bare (100) face of TiN, MoOCl4 adsorbed on a full inhibitor layer of 3-hexyne (bound by hexyne → C6H9* + ½ H2; 2.8 per nm²), less one molecule per cell,, A = 1.78 nm² per cell / r²SCAN+rVV10 (remark: not checked against measurements; its electronic state is in doubt) / molecular adsorption energy (negative if bound) -5.43 eV
hydroxylated wurtzite ZnO(0001) (5.6 bridging OH/nm²), MoO2Cl2 adsorbed on a full inhibitor layer of butanethiol (bound by BuSH + OH* → C4H9S* + H2O; 5.5 per nm²), less one molecule per cell,, A = 1.44 nm² per cell / optB88-vdW//r²SCAN+rVV10 (remark: not checked against measurements; it binds more strongly between the inhibitors; the polar slab has an unscreened field) / molecular adsorption energy (negative if bound) -0.50 eV